When dissociative electron ionisation of an isolated IrO$_2$F molecule giving neutral IrO$_2$, F⁺ and 2 outgoing electrons is calculated with r2SCAN-D4//ωB97X-D3(BJ) (remark: not checked against measurements), the thermochemical threshold energy at 0 K is 21.95 eV.

When the gas-phase dissociative electron attachment e⁻ + SbMe2(NCO) → SbMe2⁻ + NCO is calculated with r2SCAN-D4//ωB97X-D3(BJ) (remark: not checked against measurements), the thermochemical threshold energy at 0 K is 2.64 eV.

We ran ωB97M-V//ωB97X-D3(BJ) on the gas-phase dissociative ionization e⁻ + MnCl(CO)3 → Mn(CO)3⁺ + Cl + 2 e⁻ (remark: not checked against measurements) and found that its thermochemical threshold energy at 0 K is 10.44 eV.

When the gas-phase dissociative electron attachment e⁻ + HfCl2(NMe2)2 → HfCl2(NMe2) + NMe2⁻ is calculated with B2GP-PLYP-D3(BJ)//ωB97X-D3(BJ) (remark: not checked against measurements), the thermochemical threshold energy at 0 K is 3.79 eV.

When the gas-phase DEA reaction ICl$_3$ + e⁻ → ICl$_2$⁻ + Cl is calculated with CCSD(T)//ωB97X-D3(BJ) (remark: not checked against measurements), the thermochemical threshold energy at 0 K is -2.85 eV.

When dissociative electron ionisation of an isolated HfOI$_2$ molecule giving neutral HfI$_2$, O⁺ and 2 outgoing electrons is calculated with ωB97M-V//ωB97X-D3(BJ) (remark: not checked against measurements; spin-contaminated), the thermochemical threshold energy at 0 K is 21.11 eV.

When the gas-phase dissociative electron attachment e⁻ + VO(NH2)2 → VO(NH2) + NH2⁻ is calculated with CCSD(T)//ωB97X-D3(BJ) (remark: not checked against measurements; some of this molecule's thresholds have a large triples correction), the thermochemical threshold energy at 0 K is 3.64 eV.

We ran r2SCAN-D4//ωB97X-D3(BJ) on the reaction RuO$_2$I$_2$(g) + e⁻ → RuOI$_2$(g) + O⁻(g) (remark: not checked against measurements; a ground state's spin is unsure) and found that its thermochemical threshold energy at 0 K is 3.05 eV.

When the gas-phase DEA reaction Si(O)H(OH) + e⁻ → SiO(OH)⁻ + H is calculated with r2SCAN-D4//ωB97X-D3(BJ) (remark: not checked against measurements), the thermochemical threshold energy at 0 K is 1.23 eV.

We ran r2SCAN-D4//ωB97X-D3(BJ) on the dipolar dissociation (DD) channel e⁻ + FeBr(CO) → Br⁻ + [Fe(CO)]⁺ + e⁻ (gas phase) (remark: not checked against measurements) and found that its thermochemical threshold energy at 0 K is 8.04 eV.

We ran PBE0-D3(BJ)//ωB97X-D3(BJ) on the reaction SiF$_2$I(g) + e⁻ → SiFI(g) + F⁻(g) (remark: not checked against measurements) and found that its thermochemical threshold energy at 0 K is 1.44 eV.

When the gas-phase dissociative ionization e⁻ + InMe(PH3) → InMe⁺ + PH3 + 2 e⁻ is calculated with CCSD(T)//ωB97X-D3(BJ) (remark: not checked against measurements), the thermochemical threshold energy at 0 K is 7.55 eV.